Computed values

Task: estimate the HSE06 hybrid DFT result for a neutral missing Hf atom in tetragonal HfZnGa6 (space group P4/mmm) (32 atoms/cell).
Answer: D(E) averaged from about 0.4 eV below to about 0.4 eV above EF 0.335 states/eV per atom

Q: What does r²SCAN+rVV10 give for TaNi2Te2 (space group Pnma)?
A: The theoretical energy gap is 0.00 eV.

Q: What does DFT (PBEsol) give for orthorhombic Mg3Te2Se (space group Immm)?
A: The bulk modulus is 54 GPa.

Q: What does HSE06 hybrid DFT give for rhombohedral RbTmO2 (space group R-3m)?
A: The net magnetic moment μ is 0.50 μB per atom.

Q: What does MACE-MPA-0 (machine-learned potential) give for Ta substituting for Sn in rock-salt SnTe (space group Fm-3m) (1 in 16)?
A: The energy of substitution is 1.60 eV.

Q: What does DFT-LDA give for a (100) slab of orthorhombic Mg2Cd3Se2Te3 (space group Imm2) (8.9-Å-thick slab) (remark: doubtful: it includes the strain energy of another functional's geometry)?
A: The γ_surf is 0.43 J/m².

Q: What does RS-DDH give for tetragonal Be2SiCN4 (space group I-4)?
A: The theoretical energy gap is 5.39 eV.

Task: estimate the MEAM (force field) result for tetragonal CrCo4 (space group I4/m).
Answer: lowest optical phonon frequency at Γ (imaginary shown as negative) 165.4 cm^-1

Q: What does HSE06 hybrid DFT give for a (101) slab of tetragonal Y5NiAu4 (space group P4/mmm) (6.9-Å-thick slab)?
A: The E_vac − EF is 3.30 eV.

Task: estimate the r2SCAN meta-GGA result for trigonal Zr2S (space group P-3m1).
Answer: atomic volume 20.3 Å3/atom

Q: What does TM give for a (110) slab of tetragonal HfTi4N5 (space group I4/mmm) (8.6-Å-thick slab) (remark: doubtful: it includes the strain energy of another functional's geometry)?
A: The γ_surf is 1.68 J/m².

Task: estimate the r²SCAN+rVV10 result for rhombohedral MgMn2F6 (space group R-3).
Answer: net magnetic moment μ 1.11 μB per atom

Task: estimate the HSE06 hybrid DFT result for orthorhombic bismuth orthovanadate (space group Pnna).
Answer: theoretical largest Eg near the Fermi energy 3.331 eV and theoretical energy separation between the highest filled and lowest empty states 3.331 eV

Task: estimate the r2SCAN meta-GGA result for a (100) slab of orthorhombic Ti3Co (space group Imm2) (8.6-Å-thick slab) (remark: doubtful: it includes the strain energy of another functional's geometry).
Answer: γ_surf 2.21 J/m²

Q: What does r²SCAN+D3(BJ) give for a sheet of orthorhombic ZrSnSe4 (space group Cmc2_1) (3 layers thick)?
A: The cleaving energy is 0.38 J/m².

Q: What does DFT (PBEsol) give for triclinic Cd2BiSbAs2O10 (space group P1)?
A: The harmonic mean of the directional hole effective masses is 1.775 m_0, the median ħω of optical transitions is 6.777 eV and the excess enthalpy over a mechanical mixture of P-1 CdBiAsO5 and P-1 CdSbAsO5 is -1.931 meV per atom.

Q: What does r2SCAN meta-GGA give for Ni incorporated on the Cr sublattice (site 2 of 3) in orthorhombic Cr5B6 (space group Cmmm) (1/20 substitution)?
A: The D(E) averaged from about 0.4 eV below to about 0.4 eV above EF is 0.591 states/eV per atom.

Q: What does MACE-MPA-0 (machine-learned potential) give for As incorporated on the S sublattice (site 1 of 6) in trigonal NbWMoS6 (space group P3m1) (1/24 substitution) (remark: doubtful: it includes the strain energy of another functional's geometry)?
A: The energy of substitution is 1.53 eV.

Task: estimate the r2SCAN meta-GGA result for tetragonal SrCaNb2O6 (space group I-42m).
Answer: E_f -3.06 eV atom⁻¹

Task: estimate the BLYP result for a (110) slab of tetragonal La2AuGe (space group P4/mmm) (7.7-Å-thick slab).
Answer: D(E) averaged from about 0.2 eV below to about 0.2 eV above EF 0.865 states/eV per atom

Task: estimate the r²SCAN+rVV10 result for a (001) slab of monoclinic NiAuSn4 (space group P2_1/c) (9.9-Å-thick slab).
Answer: E_vac − EF 4.45 eV

Task: estimate the r²SCAN-L result for Lu incorporated on the Sc sublattice (10-fold site) in rhombohedral Sc3Pd2 (space group R-3) (1/18 substitution).
Answer: D(E) averaged from about 0.4 eV below to about 0.4 eV above EF 1.078 states/eV per atom

Task: estimate the DFT (PBEsol) result for a (100) slab of orthorhombic UPb2 (space group Cmmm) (4.5-Å-thick slab).
Answer: mean nearest-neighbor separation 2.936 Å, film thickness t from the outermost nuclear positions 3.267 Å and minimum atomic pair distance r_min 2.387 Å

Task: estimate the r2SCAN meta-GGA result for a neutral Ir vacancy (next to 4 Ir and 8 Nb) in Nb4Ir3Rh (space group Pmmm) (32-atom cell, from the pure elements).
Answer: ΔEf 3.24 eV